First-principles data

Within r2SCAN+rVV10, Ba2AlS4 in P2_1/m is found to have an occupation n_5p per Ba atom of 6.0, an occupied Ba 5p band centre relative to EF of -12.02 eV, an occupation n_3p per Al atom of 1.8, an occupation n_3p per S atom of 5.0 and an occupied S 3p band centre relative to EF of -1.96 eV.

Within r2SCAN meta-GGA, Ba3Ga2Pb2 in Immm is found to have an occupation n_5p per Ba atom of 6.0, an occupied Ba 5p band centre relative to EF of -14.22 eV, an occupation n_4s per Ga atom of 1.2, an occupied Ga 4s band centre relative to EF of -6.28 eV, an occupation n_4p per Ga atom of 2.5 and an occupied Ga 4p band centre relative to EF of -2.41 eV.

Ca2Cu3Al5 in Ibam was studied in r2SCAN meta-GGA, where its occupation n_3d per Cu atom equals 9.7, its occupied Cu 3d band centre relative to EF equals -3.50 eV, its occupation n_3p per Al atom equals 2.6 and its occupied Al 3p band centre relative to EF equals -2.73 eV.

Ti2VSe4 in C2/m was studied in r2SCAN meta-GGA, where its occupation n_3d per Ti atom equals 2.8, its normalized first moment of the occupied Ti 3d projected density of states about the VBM equals -2.50 eV, its occupation n_3d per V atom equals 3.8, its normalized first moment of the occupied V 3d projected density of states about the VBM equals -1.65 eV, its occupation n_4p per Se atom equals 4.6 and its normalized first moment of the occupied Se 4p projected density of states about the VBM equals -3.79 eV.

Within r2SCAN+rVV10, La4GeSb2Te in P2/m is found to have an occupation n_5d per La atom of 2.0, an occupation n_4f per La atom of 0.1, an occupied La 4f band centre relative to EF of -1.37 eV, an occupation n_4s per Ge atom of 1.4, an occupied Ge 4s band centre relative to EF of -7.17 eV and an occupation n_4p per Ge atom of 3.1.

ScCuGe2 in Cmcm was studied in r2SCAN meta-GGA, where its occupation n_4p per Ge atom equals 3.1 and its occupied Ge 4p band centre relative to EF equals -4.01 eV.

Within r2SCAN meta-GGA, Hf2PdCu3Al2 in P-4m2 is found to have an occupation n_5d per Hf atom of 3.3, an occupied Hf 5d band centre relative to EF of -2.97 eV, an occupation n_4d per Pd atom of 9.2, an occupied Pd 4d band centre relative to EF of -4.20 eV, an occupation n_3d per Cu atom of 9.7 and an occupied Cu 3d band centre relative to EF of -3.82 eV.

PbRhIO6 in P312 was studied in r2SCAN meta-GGA, where its occupation n_5p per I atom equals 1.6, its normalized first moment of the occupied I 5p projected density of states about the VBM equals -7.51 eV, its occupation n_2p per O atom equals 4.8 and its normalized first moment of the occupied O 2p projected density of states about the VBM equals -3.98 eV.

Within r2SCAN meta-GGA, La12SnGe4S28 in P1 is found to have an occupation n_4s per Ge atom of 1.2, a normalized first moment of the occupied Ge 4s projected density of states about the VBM of -9.86 eV, an occupation n_4p per Ge atom of 2.2, an occupation n_3p per S atom of 4.7 and a normalized first moment of the occupied S 3p projected density of states about the VBM of -1.93 eV.

Within r2SCAN meta-GGA, Ga2Si2O7 in C2/m is found to have an occupation n_2p per O atom of 5.1 and a normalized first moment of the occupied O 2p projected density of states about the VBM of -2.57 eV.

Rb2Mn3S4 in Ibam was studied in r2SCAN+rVV10, where its occupation n_4p per Rb atom equals 6.0, its normalized first moment of the occupied Rb 4p projected density of states about the VBM equals -11.00 eV, its occupation n_3d per Mn atom equals 5.4, its normalized first moment of the occupied Mn 3d projected density of states about the VBM equals -2.46 eV, its occupation n_3p per S atom equals 5.1 and its normalized first moment of the occupied S 3p projected density of states about the VBM equals -2.78 eV.

CsBa2Mn2F11 in I4/mmm was studied in r2SCAN+U, where its occupation n_2p per F atom equals 5.7 and its normalized first moment of the occupied F 2p projected density of states about the VBM equals -3.68 eV.